Computed values

ωB97M-V//ωB97X-D3(BJ) predicts that the reaction GeCl₂(OH₂)(g) → GeCl₂(g) + H₂O(g) (remark: not checked against measurements) has a bond dissociation energy at 0 K of 0.55 eV.
r²SCAN gives N_O in amorphous In-Ga oxide (In:Ga = 1:1) (at an O site originally bonded to Ga at 1.88 Å, Ga at 1.93 Å, In at 2.17 Å) (remark: a learned potential made the glass; not checked against measurements, and a related check on crystals missed; a single hole may be bound too weakly; one site in one model) an effective correlation energy U of -0.16 eV.
PBEsol gives ferroelectric orthorhombic (Pca2_1) HfO₂ with 1.56% uncompensated oxygen vacancies (per O site) (stress-free, Hf32O63 cell, single domain, axis 1 the long one and 3 along the polarization as counted from fluorite) (remark: not checked against measurements) a piezoelectric constant e33 of -1.45 C/m², a piezoelectric constant e31 of -1.44 C/m², a piezoelectric constant e32 of -1.38 C/m², a piezoelectric constant e15 of -0.21 C/m² and a piezoelectric constant e24 of 0.68 C/m².
HSE06-D3(BJ)//r2SCAN+rVV10 predicts that the reaction HfCl4 → HfCl3* + Cl* at a full inhibitor layer of HCOOH (bound by HCOOH + OH* → CHO2* + H2O; 6.7 per nm²), less one molecule per cell, on amorphous HfO₂ film surface with an areal OH density of 6.7/nm² (1.19 nm² cell) (remark: not checked against measurements; from a constrained structure, not a true saddle; one patch of a glass that a learned potential made) has a transition-state energy (relative to the separated reactants) of -0.57 eV, an activation barrier (from the adsorbed state) of 0.82 eV and a shift of the transition-state energy by the inhibitor (inhibited less uninhibited surface, each at its best site) of 1.80 eV.
optB88-vdW//rev-vdW-DF2 predicts that Cl atom transfer from adsorbed AlClI to the Al-terminated Al₃Ta(110) surface, leaving AlI* (remark: the same calculation in rev-vdW-DF2 missed its lab check) has an activation barrier from the adsorbed reactant of 0.47 eV.
r²SCAN predicts that a Zn atom (bonded to 4 O; 3.70 Å from the defect) at an O vacancy (charge +2; the missing O was bonded to 2 In and 2 Zn; nearest metals Zn at 1.9 Å, Zn at 2.3 Å, In at 2.3 Å, In at 3.0 Å and Zn at 3.3 Å) in low-density a-InGaZnO₄ (ρ = 4.75 g/cm³) (remark: not checked against measurements; a learned potential made the glass; the structure isn't a minimum in HSE06; includes a lasting rearrangement of the glass; without the cell's charged background, about 0.2 eV higher per unit of positive charge; with the core hole its sign may differ) has an initial-state Zn 1s binding-energy shift (relative to its element's mean in the defect-free film) of 0.39 eV and an initial-state Zn 1s binding-energy shift (relative to the same atom without the defect) of 0.11 eV.
RPBE gives interstitial F at the coincidence interface of C54 TiSi2(001) with Si-terminated 3C-SiC(111) (one solute atom per 0.59 nm², matched at 3:7 surface cells, rotated by 10.7°, SiC strained by 1.6% and 1%, with a the shortest axis and c the longest) (remark: not checked against measurements; an idealized interface, with no sites tried inside the SiC) a segregation energy from an interstitial site in bulk TiSi2 (negative if bound) (most stable site) of -2.10 eV.
ωB97X-D3(BJ) predicts that gaseous TeI (name: tellurium monoiodide) has a Hirshfeld charge on the Te atom of 0.04 e, a Hirshfeld charge on the I atom of -0.04 e, a Hirshfeld spin population on the Te atom of 0.86 and a Hirshfeld spin population on the I atom of 0.14.
r2SCAN + T-matrix and Boltzmann transport gives a vacancy on Ga's site in beta-Ga2O3 (C2/m) (octahedral Ga site, charge -3, no free-carrier scattering, 1e20 defects/cm³, averaged over directions) (remark: this method missed its lab check on dopants that give free carriers; the defect's scattering is probably a little low; a lower structure may have been missed; this charge state may not be the stable one) a lattice thermal conductivity at 300 K (free paths limited by boundaries to 20 nm) of 4.87 W/(m K), a lattice thermal conductivity at 300 K (free paths limited by boundaries to 100 nm) of 7.38 W/(m K) and a lattice thermal conductivity at 300 K (free paths limited by boundaries to 1000 nm) of 11.0 W/(m K).
rev-vdW-DF2//r2SCAN+rVV10 gives benzotriazole adsorbed on amorphous Al2O3 with 7.2 OH per nm² (coverage 0.90 per nm², intact) (remark: not checked against measurements; one small patch, and a learned potential made the glass; the surface is metastable, as it has a lower form) an adsorption energy (negative if bound) of -1.40 eV.
LDA on r2SCAN+rVV10 geometries gives a shorted ZrO₂ FeCAP (Pca21 phase, (001) orientation) with CoAl(110) on both sides (8 cation planes thick, CsCl-type CoAl strained to fit the film, abrupt single-domain model, polarization counted from cubic fluorite) (remark: the same calculation in r2SCAN+rVV10 missed its lab check; the electrode is strained by up to 6.5%; sensitive to spin; includes any change in the interface's bonding) a change in the electron barrier on polarization switching (pointing away from the electrode minus toward it) of -0.71 eV.
r²SCAN gives a Zn atom (bonded to 4 O; 2.47 Å from the defect) at an O vacancy holding two H (charge +2; as one H on metal and a hydroxyl; the missing O was bonded to 2 In and 2 Zn; nearest metals Zn at 2.0 Å, In at 2.1 Å, In at 2.6 Å, Zn at 3.0 Å and Zn at 3.0 Å) in amorphous ternary oxide containing indium and zinc in a mole ratio of 1 to 2 (remark: not checked against measurements; a learned potential made the glass; without the cell's charged background, about 0.2 eV higher per unit of positive charge; with the core hole its sign may differ) an initial-state Zn 1s binding-energy shift (relative to its element's mean in the defect-free film) of 0.67 eV and an initial-state Zn 1s binding-energy shift (relative to the same atom without the defect) of 0.04 eV.
ωB97X-D3(BJ) predicts that gaseous BaH⁺ (singlet, cation of: barium monohydride) has a Ba-H distance of 2.116 Å.
r2SCAN-D4//PBE0-D3(BJ) gives the gas-phase reaction CH2CCHC(CH2)OH → CH2CCHCCH + H2O (remark: the same calculation in ωB97M-V missed its lab check on main-group barriers) an activation enthalpy at 298 K (one step) of 275.1 kJ/mol.
ωB97M-V//ωB97X-D3(BJ) gives gaseous SiCl(OSiMe3) (name: chloro(trimethylsiloxo)silicon) (remark: not checked against measurements) an adiabatic electron affinity of 0.43 eV.
r2SCAN+rVV10 predicts that the band of the bend of SH bonded to three Zn (mixed with the rock of SH2 bonded to Zn; bend of SH bonded to Zn; 5 modes per cell) on (110) face of zinc-blende ZnS covered with one H₂S per outermost zinc atom, with one in three molecules dissociated into SH and H (1.2 nm² cell) has a harmonic wavenumber of the band's lowest mode of 559 cm-1, a harmonic wavenumber of the band's highest mode of 618 cm-1, a harmonic wavenumber (as seen by a field normal to the surface) of 581 cm-1 and a harmonic wavenumber (as seen by a field parallel to the surface) of 576 cm-1.
LAK on r2SCAN geometries gives an O atom (neighbours Ga at 1.84 Å (which has 4 O), Ga at 1.87 Å (5 O), Ga at 1.96 Å (3 O); 2.93 Å from the defect) at an O vacancy holding one H (charge 0; as H on metal; the missing O was bonded to 3 Ga; nearest metals Ga at 1.8 Å, Ga at 2.0 Å, Ga at 2.1 Å, Ga at 3.2 Å and Ga at 3.4 Å) in amorphous ternary oxide containing gallium and zinc in a mole ratio of 5 to 1 (remark: not checked against measurements; a learned potential made the glass; it may ionize in a larger cell; this form is never the stable one in HSE06) an isotropic ¹⁷O hyperfine coupling of -128 MHz, a principal ¹⁷O hyperfine value (smallest in size) of -121 MHz, a principal ¹⁷O hyperfine value (middle in size) of -122 MHz and a principal ¹⁷O hyperfine value (largest in size) of -142 MHz.
rev-vdW-DF2 predicts that C₂H₅* dissociation to C₂H₄* + H* at the (111) surface of nickel (remark: not checked against measurements) has a reaction energy (each species adsorbed separately) of -0.36 eV.
transition-state theory on r2SCAN+rVV10 predicts that tetrakis(dimethylamido)hafnium adsorbed on a full inhibitor layer of 3-hexyne (bound by hexyne → C6H9* + ½ H2; 3.0 per nm²), less one molecule per cell, on clean Pt(111) surface (1.67 nm² cell, gas at 10 Pa) (remark: not checked against measurements; with estimated vibrations) has a log10 of the equilibrium fractional coverage by the intact molecule, ignoring reactions (250 °C) of -5.1.
LAK on r2SCAN geometries gives an O atom (bonded to 1 In, 1 Ga and 1 Zn; 3.99 Å from the defect) at interstitial H (charge +1; as a hydroxyl; nearest metals Ga at 2.3 Å, Zn at 2.7 Å, In at 2.7 Å, Ga at 2.9 Å and In at 2.9 Å) in amorphous InGaZnO_x (In/Ga/Zn molar ratio 1/3/2) (remark: such values missed their lab check; a learned potential made the glass) a quadrupole coupling C_Q of ¹⁷O of 4.57 MHz.
HSE06 ΔSCF on r2SCAN+rVV10 geometries predicts that a C atom (bonded to 3 H and Si; one of 3 alike) of gaseous hydroxytrimethylsilane (SiMe3(OH)) (isolated molecule) has a core-level C 1s binding energy (from the vacuum level, calibrated to one measured line) of 289.91 eV and a core-level C 1s binding-energy shift (relative to C bonded to 4 H in gaseous CH4) of -0.93 eV.
rev-vdW-DF2//r2SCAN+rVV10 predicts that the ligand transfer F* + SiCl4 → Cl* + SiFCl3, which hands Cl to the added Al atom (originally bonded to 5 F) on α-AlF₃(011̄2) plus one AlF₃ unit (1.92 nm² cell) (remark: not checked against measurements; the product has a lower form) has a reaction energy (from the separated reactants to the separated products) of 0.60 eV and a desorption energy of the gaseous product of 0.93 eV.
r2SCAN+rVV10 gives Al/V co-doped tetragonal HfO₂ (P42/nmc) with 3.12% Al and 3.12% V on the cation sites (stress-free, one quasi-random Hf30AlVO64 cell) (remark: the tetragonal cell is distorted, and is tetragonal only on average) a mean Bader charge of Al of 2.59 e, a mean Bader charge of Hf of 2.74 e, a mean Bader charge of V of 2.33 e and a mean Bader charge of O of -1.36 e.
B2GP-PLYP-D3(BJ)//ωB97X-D3(BJ) gives the gas-phase dissociation pyrrolidine → C4H8N (SMILES [CH]1CCCN1) + H (remark: not checked against measurements) a bond dissociation energy at 0 K of 3.71 eV.
r2SCAN+rVV10 gives the band of the symmetric C-H stretch of CH3 bonded to C (4 modes per cell) at the reacting site after the step Hf(NEtMe)4 → Hf(NEtMe)3* + NEtMe* on bare α-quartz SiO2(0001), closed by siloxane bridges (1.4 nm² cell) (remark: the product may have lower forms) a mean length of the stretching bonds of 1.093 Å and a Cartesian force constant between the bond's two atoms (along the bond) of 29.7 eV/Å².
HSE06 predicts that an O vacancy in a stack of orthorhombic Hf0.5Zr0.5O2 between W(001) electrodes with 6.0 more O per nm² (3.9 Å from the electrode's outer plane at interface 2, in the orthorhombic Hf0.5Zr0.5O2, at a site bonded to 2 Hf + 1 Zr, 7.5×10¹³ per cm²) (remark: one site in one model) has a number of Bader electrons that the electrode gains from the defect of 0.86 and a shortest distance across the vacancy, Zr-Hf of 3.93 Å.
r2SCAN-D4/SMD//B3LYP-D4 with no outer waters gives the ligand exchange reaction [Fe(NH₂OH)(H₂O)₅]²⁺ + NH₂OH → [Fe(NH₂OH)₂(H₂O)₄]²⁺ + H₂O in water (ligand, in any protonation state: hydroxylamine) (remark: the same calculation in ωB97M-V/SMD missed its lab check; the method's mean absolute error on like measurements is 8.8 log units) a log10 of the binding constant at 25 °C of 1.9.
rev-vdW-DF2 predicts that cyclo[CCH2CH2CHCHCHCH2CH] adsorbed on Rh(211) (remark: this method missed its lab check) has a formation energy (against CH4(g) and H2(g)) of 6.05 eV.
r2SCAN + a Boltzmann size-effect model predicts that hcp Ru (P6₃/mmc) ((10-10) top surface, current in that plane and perpendicular to [-12-10], single crystal with fully diffuse surfaces) has a thin-film resistivity at 295 K (5 nm thick) of 8.05 μΩ cm, a thin-film resistivity at 295 K (10 nm thick) of 6.87 μΩ cm and a thin-film resistivity at 295 K (20 nm thick) of 6.20 μΩ cm.
r2SCAN on r2SCAN+rVV10 geometries predicts that a C atom (in CH3; bonded to 3 H, and to 3 W of the surface) of the adsorbed product of the step SiMe3* → SiMe2* + Me* (earlier: SiMe3(NMe2) dissociates at its bond to NMe2) on clean W(110) surface (coverage 0.88 per nm²) (remark: the product may have lower forms) has a Bader charge of C (ground state) of -0.61 e, a Bader charge of C (with the core hole, counting its charge) of -1.30 e and an adsorbate's gain of Bader electrons with the core hole (which overstates the charge transfer) of 0.66.
r2SCAN-D4//ωB97X-D3(BJ) gives the gas-phase dissociative electron attachment e⁻ + MgMe(NH2) → MgMe + NH2⁻ (remark: not checked against measurements) a thermochemical threshold energy at 0 K of 2.83 eV.
binary-encounter-Bethe (BEB) theory on Hartree-Fock orbitals with an ωB97M-V threshold gives gaseous MoHF3 (name: trifluorohydridomolybdenum) (remark: not checked against measurements; Hartree-Fock's electronic state may differ from DFT's) a peak total electron-impact ionization cross section of 7.23 Å² and an electron energy at the peak of the ionization cross section of 108 eV.